First-principles data

Task: estimate the PBEsol ΔSCF on HSE06 geometries result for an O atom (bonded to 1 H at 1.01 Å and 3 In at 2.18 to 2.28 Å; bonded to the added H; 3.8 Å into the amorphous In2O3 from the interface) at an In vacancy with added 3 H (charge 0; 3.4 Å into the amorphous In2O3 from the interface) in a stack of a-HfO2 on a-In2O3 (remark: atoms' shifts narrowly missed their lab check; one small model of the interface; includes a wider rearrangement of the stack).
Answer: ΔBE(O 1s) vs. the interior mean of defect-free amorphous In2O3 0.93 eV, initial-state O 1s CLS vs. the mean line of the defect-free a-In2O3 interior 0.31 eV and final-state contribution to the O 1s core-level shift relative to the mean line inside defect-free amorphous In2O3 0.62 eV

Task: estimate the PBEsol ΔSCF on HSE06 geometries result for an O atom (bonded to 3 Al at 1.77 to 1.94 Å; 2.4 Å from the defect's centre; 4.5 Å into the amorphous Al2O3 from the interface) at an O vacancy (charge +2; 3.3 Å into the amorphous Al2O3 from the interface) in a stack of amorphous Al2O3 on amorphous In3GaZn2O8 (remark: atoms' shifts narrowly missed their lab check; one small model of the interface; includes a wider rearrangement of the stack).
Answer: O 1s CLS vs. the same atom with the defect absent 1.09 eV, O 1s initial-state shift referenced to the same atom without the defect 1.14 eV and O 1s chemical shift due to final-state effects, relative to the same atom in the defect-free system -0.05 eV

Q: What does r2SCAN ΔSCF give for an O atom (neighbours Ga at 1.84 Å (which has 4 O), Ga at 1.86 Å (4 O), Ga at 1.87 Å (3 O); 2.72 Å from the defect) at interstitial H (charge -1; as H on metal; nearest metals Ga at 1.5 Å, Ga at 2.6 Å, Ga at 2.6 Å, Ga at 2.7 Å and Ga at 3.4 Å) in Ga2O3 with an amorphous structure (remark: not checked against measurements; a learned potential made the glass; usually not the lowest form at this charge; without the cell's charged background, about 0.2 eV higher per unit of positive charge)?
A: The O 1s core-level shift (CLS) from the mean O binding energy in the pristine film is 0.08 eV.

Task: estimate the HSE06 ΔSCF result for an O atom (bonded to 3 Hf at 2.00 to 2.29 Å; 2.4 Å from the defect's centre; 1.7 Å into the amorphous HfO2 from the interface) at interstitial H (charge -1; 0.4 Å into the amorphous SiO2 from the interface) in a stack of a-HfO2 on a-SiO2 (remark: atoms' shifts narrowly missed their lab check; one small model of the interface; includes a wider rearrangement of the stack; not converged with the cell's size).
Answer: ΔBE(O 1s) vs. the interior mean of defect-free amorphous HfO2 -0.80 eV

Q: What does r2SCAN ΔSCF on HSE06 geometries give for an O atom (bonded to 4 Zr at 2.06 to 2.38 Å; 3.3 Å from the defect's centre; 2.6 Å into the amorphous ZrO2 from the interface) at interstitial H (charge +1; 2.4 Å into the amorphous ZrO2 from the interface) in a stack of a-ZrO2 on a-Al2O3 (remark: atoms' shifts narrowly missed their lab check; one small model of the interface)?
A: The O 1s CLS vs. the same atom with the defect absent is 0.35 eV.

Task: estimate the r2SCAN ΔSCF result for the magnesium-magnesium pair (MgHf–MgHf) in monoclinic HfO2 in P21/c (charge -2, atom: O with 1 O at 1.49 Å, 1 Mg at 2.04 Å and 1 Hf at 2.20 Å, 2.0 Å from the defect) (remark: such values missed their lab check).
Answer: oxygen 1s core-electron binding energy minus its value at the same site in the defect-free lattice 1.76 eV, O 1s core-level binding energy shift relative to the average over O sites in the perfect crystal 1.52 eV, O 1s initial-state CLS vs. the equivalent site in defect-free bulk 1.60 eV and final-state relaxation contribution to the O 1s BE shift from the perfect-lattice value at the same site 0.16 eV

Q: What does PBEsol ΔSCF on HSE06 geometries give for an O atom (bonded to 2 Si at 1.62 Å with an angle of 148°; 2.4 Å from the defect's centre; 5.5 Å into the amorphous SiO2 from the other interface) at an O vacancy (charge 0; 4.5 Å into the amorphous SiO2 from the interface) in a stack of SiO2/Si0.75Ge0.25(001) system with the in-plane lattice parameter fixed to that of Si (remark: atoms' shifts narrowly missed their lab check; one small model of the interface; the alloy is an ordered stand-in)?
A: The O 1s CLS vs. the same atom with the defect absent is -0.11 eV, the O 1s initial-state shift referenced to the same atom without the defect is 0.13 eV and the O 1s chemical shift due to final-state effects, relative to the same atom in the defect-free system is -0.24 eV.

Task: estimate the HSE06 ΔSCF on r2SCAN geometries result for an O atom (of a hydroxyl; neighbours Ga at 1.88 Å (which has 4 O), Zn at 1.94 Å (4 O); H at 0.981 Å; 0.98 Å from the defect) at interstitial H (charge +1; as a hydroxyl; nearest metals Zn at 2.3 Å, Zn at 2.3 Å, Ga at 2.4 Å, Zn at 2.5 Å and Ga at 3.0 Å) in amorphous GaZnO_x (Ga/Zn = 1/1) (remark: a learned potential made the glass; without the cell's charged background, about 0.2 eV higher per unit of positive charge).
Answer: O 1s core-level shift (CLS) from the mean O binding energy in the pristine film 1.69 eV

Q: What does HSE06 ΔSCF on r2SCAN+rVV10 geometries give for an O atom (in C10H14IrO4; bonded to C and Ir; O-C 1.28 Å, O-Ir 1.99 Å; one of 2 alike) of the adsorbed product of the step O-H* + Ir(acac)3 → O-Ir(acac)2* + Hacac on (0001)-oriented α-Al2O3 with its surface hydroxylated to 15.3 bridging OH per nm² (0.73 nm⁻² coverage) (remark: not checked against measurements; the product may have lower forms)?
A: The core-level O 1s binding-energy shift (relative to O bonded to C and Ir in gaseous Ir(acac)3) is -0.69 eV.

Task: estimate the HSE06 ΔSCF on r2SCAN geometries result for an O atom (neighbours Zn at 1.93 Å (which has 4 O), Zn at 1.97 Å (3 O), In at 2.21 Å (5 O), In at 2.49 Å (5 O); 2.77 Å from the defect) at an O vacancy with one H 2.2 Å away (charge -1; as H on metal; the missing O was bonded to 2 In and 1 Zn; the metals nearest to the vacant site are In at 1.6 Å, In at 1.8 Å, Zn at 2.3 Å, In at 3.2 Å and In at 3.3 Å) in amorphous In-Zn oxide (In:Zn = 1:1) (remark: not checked against measurements; a learned potential made the glass; the structure isn't a minimum in HSE06; it may ionize in a larger cell; metals trap two of the electrons, and in HSE06 such forms are almost never as stable as charge +1; without the cell's charged background, about 0.2 eV higher per unit of positive charge).
Answer: O 1s core-level shift (CLS) from the mean O binding energy in the pristine film 0.05 eV

Q: What does r2SCAN ΔSCF give for an O atom (neighbours Ga at 1.84 Å (which has 4 O), Ga at 1.86 Å (5 O), Ga at 1.93 Å (4 O); 2.46 Å from the defect) at an O vacancy with two H 3.9 and 4.1 Å away (charge 0; as two H on metals; the missing O was bonded to 3 Ga; the metals nearest to the vacant site are Ga at 2.1 Å, Ga at 2.1 Å, Ga at 2.8 Å, Ga at 2.9 Å and Ga at 2.9 Å) in amorphous In-Ga oxide (In:Ga = 1:5) (remark: not checked against measurements; a learned potential made the glass; includes a lasting rearrangement of the glass)?
A: The O 1s core-level shift (CLS) from the mean O binding energy in the pristine film is -0.29 eV.

Task: estimate the LAK ΔSCF on r2SCAN geometries result for an O atom (neighbours Zn at 1.91 Å (which has 4 O), In at 2.09 Å (5 O), In at 2.21 Å (5 O), In at 2.46 Å (5 O); 2.91 Å from the defect) at an O vacancy holding one H (charge +1; as H on metal; the missing O was bonded to 3 In and 2 Zn; nearest metals Zn at 1.9 Å, In at 2.1 Å, In at 2.5 Å, In at 2.7 Å and Zn at 2.7 Å) in amorphous In-Zn oxide (In:Zn = 1:2) (remark: not checked against measurements; a learned potential made the glass; without the cell's charged background, about 0.2 eV higher per unit of positive charge).
Answer: O 1s core-level shift (CLS) from the mean O binding energy in the pristine film 0.11 eV

Task: estimate the r2SCAN ΔSCF result for the lanthanum-yttrium pair (LaZr–YZr) in baddeleyite (ZrO2) (charge 0, atom: O with 1 O at 1.50 Å, 2 Zr at 2.13 to 2.82 Å, 1 Y at 2.20 Å and 1 La at 2.57 Å, 2.2 Å from the defect) (remark: such values missed their lab check; less sure, as charge may have moved towards the hole).
Answer: oxygen 1s core-electron binding energy minus its value at the same site in the defect-free lattice 3.10 eV, O 1s core-level binding energy shift relative to the average over O sites in the perfect crystal 2.88 eV and final-state relaxation contribution to the O 1s BE shift from the perfect-lattice value at the same site -0.04 eV

Q: What does HSE06 ΔSCF give for an O atom (bonded to 1 H at 0.97 Å and 2 Al at 1.81 to 1.89 Å; bonded to the added H; 3.1 Å into the amorphous Al2O3 from the interface at the Ga face (0001) of GaN) at an O vacancy with added H (charge +3; 2.7 Å into the amorphous Al2O3 from the interface at the Ga face (0001) of GaN) in a stack of (0001) GaN capped with Al2O3 (remark: atoms' shifts narrowly missed their lab check; one small model of the interface; the glass has partly ordered; includes a wider rearrangement of the stack; atoms move off their sites; the passivant doesn't stay bonded at the defect)?
A: The O 1s CLS vs. the same atom with the defect absent is 3.97 eV.

Q: What does HSE06 ΔSCF give for an O atom (bonded to 2 Hf at 2.07 to 2.39 Å and 2 Zr at 2.21 to 2.26 Å; 2.3 Å from the defect's centre; 5.4 Å into the orthorhombic Hf0.5Zr0.5O2 from the interface) at an O vacancy (charge +2; 4.5 Å into the orthorhombic Hf0.5Zr0.5O2 from the interface) in a stack of o-Hf0.5Zr0.5O2(100) on a-SiO2 (remark: atoms' shifts narrowly missed their lab check; one small model of the interface; the alloy is an ordered stand-in)?
A: The ΔBE O 1s vs. the mean reference line in pristine orthorhombic Hf0.5Zr0.5O2 is 0.66 eV.

Q: What does PBEsol ΔSCF on r2SCAN geometries give for an O atom (bonded to 1 Al at 1.78 Å, 1 Hf at 2.10 Å and 1 Zr at 2.22 Å; bonded to the added Al; 3.7 Å into the orthorhombic Hf0.5Zr0.5O2 from the electrode's outer plane that the polarization points away from) at Al on Zr's site (3.1 Å into the orthorhombic Hf0.5Zr0.5O2 from the electrode's outer plane that the polarization points away from) in a stack of o-Hf0.5Zr0.5O2 layer with TiN(111) contacts on both sides and a surplus of 5.6 O atoms per nm² (remark: atoms' shifts narrowly missed their lab check; one small model of the interface; the oxide has a head-to-head domain wall; the shift's zero is unsure by a few tenths of an eV)?
A: The O 1s core-level shift vs. the average line 3–5.5 Å from the metal in pristine orthorhombic Hf0.5Zr0.5O2 is -0.37 eV, the initial-state part of the O 1s shift (relative to the mean line 3 to 5.5 Å from the metal in the orthorhombic Hf0.5Zr0.5O2 without the defect) is -0.68 eV and the final-state (screening) part of the O 1s shift (relative to the mean line 3 to 5.5 Å from the metal in the orthorhombic Hf0.5Zr0.5O2 without the defect) is 0.31 eV.

Q: What does PBEsol ΔSCF on HSE06 geometries give for an O atom (bonded to 1 Al at 1.77 Å, 1 Ga at 1.94 Å and 1 In at 2.19 Å; 2.3 Å from the defect's centre; 0.2 Å into the amorphous InGaZnO4 from the interface) at an O vacancy (charge 0; 0.2 Å into the amorphous InGaZnO4 from the interface) in a stack of amorphous Al2O3 on amorphous InGaZnO4 (remark: atoms' shifts narrowly missed their lab check; one small model of the interface)?
A: The ΔBE(O 1s) vs. the interior mean of defect-free amorphous InGaZnO4 is -0.10 eV, the initial-state O 1s CLS vs. the mean line of the defect-free a-InGaZnO4 interior is -0.50 eV and the final-state contribution to the O 1s core-level shift relative to the mean line inside defect-free amorphous InGaZnO4 is 0.40 eV.

Task: estimate the r2SCAN ΔSCF result for an O atom (of a hydroxyl; neighbours In at 2.25 Å (which has 5 O), In at 2.27 Å (5 O), In at 2.51 Å (7 O); H at 0.979 Å; 0.98 Å from the defect) at interstitial H (charge +1; as a hydroxyl; nearest metals Zn at 2.5 Å, In at 2.5 Å, In at 2.8 Å, In at 2.9 Å and Ga at 2.9 Å) in non-crystalline In–Ga–Zn oxide with [In]:[Ga]:[Zn] = 3:1:2 (remark: a learned potential made the glass; without the cell's charged background, about 0.2 eV higher per unit of positive charge).
Answer: O 1s core-level shift (CLS) from the mean O binding energy in the pristine film 1.47 eV

Q: What does PBEsol ΔSCF on r2SCAN geometries give for an O atom (bonded to 3 Hf at 2.03 to 2.08 Å; 0.2 Å from the defect's centre; 4.2 Å into the monoclinic HfO2(010) from the electrode's outer plane) at an O vacancy (4.1 Å into the monoclinic HfO2(010) from the electrode's outer plane) in a stack of m-HfO2(010) with TiN(001) top and bottom electrodes and 7.5 additional O atoms per nm² (remark: atoms' shifts narrowly missed their lab check; one small model of the interface; includes a wider rearrangement of the stack; atoms move off their sites; the defect has rebonded away from its first site; a lower structure may be missing; the shift's zero is unsure by a few tenths of an eV)?
A: The O 1s CLS vs. the average BE 3–5.5 Å from the metal in defect-free m-HfO2(010) is 0.00 eV, the O 1s core-level shift in the initial-state approximation, referenced to the average over sites 3–5.5 Å from the metal in defect-free m-HfO2(010) is -0.06 eV and the total minus initial-state O 1s binding-energy shift, both referenced to the average 3–5.5 Å from the metal in monoclinic HfO2(010) without the defect is 0.06 eV.

Q: What does r2SCAN ΔSCF on r2SCAN+rVV10 geometries give for an O atom (bonded to C; one of 5 alike) of intact adsorbed Mo(CO)6 on bare GaN(10-10) (coverage 1.01 per nm²) (remark: not checked against measurements)?
A: The core-level O 1s binding-energy shift relative to O bonded to C in gaseous hexacarbonylmolybdenum is -1.24 eV, the initial-state part of the O 1s shift (relative to O bonded to C in gaseous hexacarbonylmolybdenum) is 0.35 eV and the final-state (screening) part of the O 1s shift (relative to O bonded to C in gaseous hexacarbonylmolybdenum) is -1.59 eV.

Q: What does HSE06 ΔSCF give for an O atom (bonded to 2 Si at 1.61 to 1.62 Å with an angle of 150°; 2.3 Å from the defect's centre; 6.5 Å into the amorphous SiO2 from the other interface) at an O vacancy (charge +1; spin moment 1 μB; 5.9 Å into the amorphous SiO2 from the interface) in a stack of a-Al2O3 on a-SiO2 (remark: atoms' shifts narrowly missed their lab check; one small model of the interface; the mean of any spin-split line)?
A: The O 1s CLS vs. the same atom with the defect absent is 0.72 eV.

Task: estimate the PBEsol ΔSCF on r2SCAN+rVV10 geometries result for an O atom (in O2; bonded to O, and to 2 Pt of the surface) of reacted O3 (split into O2 (on Pt) and O (on Pt)) on bare Pt(111) surface (0.94 nm⁻² coverage) (remark: not checked against measurements; other products may be lower).
Answer: core-level O 1s binding-energy shift (relative to O bonded to 2 O in gaseous O3, after adding the adsorbate-free surface's work function) -9.76 eV

Q: What does LAK ΔSCF on r2SCAN geometries give for an O atom (bonded to 2 Hf at 2.02 to 2.06 Å and 1 Mg at 2.06 Å; bonded to the added Mg; 4.5 Å into the monoclinic HfO2(010) from the electrode's outer plane) at Mg on Hf's site (3.2 Å into the monoclinic HfO2(010) from the electrode's outer plane) in a stack of Mo(110)/m-HfO2(010)/Mo(110) stack with 5.6 extra O atoms per nm² (remark: atoms' shifts narrowly missed their lab check; one small model of the interface; the shift's zero is unsure by a few tenths of an eV)?
A: The O 1s CLS vs. the average BE 3–5.5 Å from the metal in defect-free m-HfO2(010) is -0.75 eV.

Q: What does HSE06 ΔSCF on r2SCAN geometries give for an O atom (neighbours Ga at 1.91 Å (which has 5 O), Zn at 1.92 Å (5 O), Ga at 2.07 Å (5 O), Zn at 2.13 Å (5 O); 3.68 Å from the defect) at an O vacancy (charge 0; the missing O was bonded to 3 Ga; nearest metals Ga at 1.6 Å, Ga at 1.7 Å, Ga at 2.1 Å, Zn at 2.8 Å and Ga at 3.0 Å) in amorphous Ga-Zn oxide (Ga:Zn = 5:1) (remark: not checked against measurements; a learned potential made the glass)?
A: The O 1s core-level shift (CLS) from the mean O binding energy in the pristine film is -1.21 eV.